MgSc<sub>5</sub>Ti<sub>13</sub>N<sub>20</sub> (P1) by r²SCAN -> crystallographic density D<sub>x</sub> 4.85 g/cc, formation energy ΔE<sub>cp</sub> relative to the most competing phases 11 meV per atom, atomisation energy per atom 6.51 eV/atom, DOS(E<sub>F</sub>) 0.26 per eV per atom
Mn<sub>2</sub>TiSi (Fm-3m) by r²SCAN -> crystallographic density D<sub>x</sub> 6.49 g/cc, formation energy ΔE<sub>cp</sub> relative to the most competing phases 90 meV per atom, atomisation energy per atom 4.36 eV/atom, DOS(E<sub>F</sub>) 0.64 per eV per atom
KAu5 (P6/mmm) by r²SCAN -> crystallographic density D<sub>x</sub> 13.26 g/cc, formation energy ΔE<sub>cp</sub> relative to the most competing phases -46 meV per atom, atomisation energy per atom 3.22 eV/atom, DOS(E<sub>F</sub>) 0.21 per eV per atom
lithium vanadium disulfide (C2/m) by r2SCAN+rVV10 -> crystallographic density D<sub>x</sub> 3.26 g/cc, formation energy ΔE<sub>cp</sub> relative to the most competing phases -33 meV per atom, atomisation energy per atom 4.56 eV/atom
monoclinic arsenic tritelluride by vdW-DF3-opt2 -> crystallographic density D<sub>x</sub> 6.18 g/cc, formation energy ΔE<sub>cp</sub> relative to the most competing phases -10 meV per atom [measured: density = 6 g/cm³ (monoclinic, single crystal, 293 K)]
aluminum nitride (F-43m) by r²SCAN -> crystallographic density D<sub>x</sub> 3.26 g/cc, formation energy ΔE<sub>cp</sub> relative to the most competing phases 24 meV per atom, atomisation energy per atom 5.80 eV/atom [measured: AlN (P63mc): density = 3.3 g/cm³ (ceramic, 99% purity), cohesive energy = 267 kcal/mol]
Ca2V2O7 (P-1) by r²SCAN -> crystallographic density D<sub>x</sub> 3.38 g/cc, formation energy ΔE<sub>cp</sub> relative to the most competing phases -46 meV per atom, atomisation energy per atom 6.05 eV/atom
FeAl(BO<sub>3</sub>)<sub>2</sub> (R-3) by r2SCAN+U -> crystallographic density D<sub>x</sub> 3.93 g/cc, formation energy ΔE<sub>cp</sub> relative to the most competing phases 5 meV per atom
MgBe<sub>4</sub>S<sub>5</sub> (I-4) by r2SCAN+rVV10 -> crystallographic density D<sub>x</sub> 2.33 g/cc, formation energy ΔE<sub>cp</sub> relative to the most competing phases 54 meV per atom, atomisation energy per atom 4.55 eV/atom
SrCu<sub>4</sub>Zn<sub>2</sub> (P2<sub>1</sub>/c) by r²SCAN -> crystallographic density D<sub>x</sub> 7.12 g/cc, formation energy ΔE<sub>cp</sub> relative to the most competing phases 45 meV per atom, atomisation energy per atom 3.00 eV/atom, DOS(E<sub>F</sub>) 0.35 per eV per atom
ThCoGe3 (I4mm) by r²SCAN -> crystallographic density D<sub>x</sub> 9.30 g/cc, formation energy ΔE<sub>cp</sub> relative to the most competing phases 13 meV per atom, atomisation energy per atom 4.96 eV/atom, DOS(E<sub>F</sub>) 0.30 per eV per atom
InGa<sub>3</sub>Sb<sub>4</sub> (I-42m) by r²SCAN -> crystallographic density D<sub>x</sub> 5.55 g/cc, formation energy ΔE<sub>cp</sub> relative to the most competing phases 9 meV per atom, atomisation energy per atom 2.87 eV/atom